According to HSE06 on r2SCAN geometries, the recoil ejection of SiF3 from the surface of (110)-oriented Si slab with one Si-H bond per top atom, to which 3.2 HF per nm² is then added (kick along the outward normal to the group SiF3 as a whole, which has 1 Si-Si bond to the surface and whose Si lies 0.97 Å below the highest atom, 1.25 nm² cell at 0 K) (remark: the same calculation in r2SCAN missed its lab check on differences between elements' cohesive energies) has a ΔE for removal of neutral SiF3 to infinity (all atoms frozen) of 3.20 eV.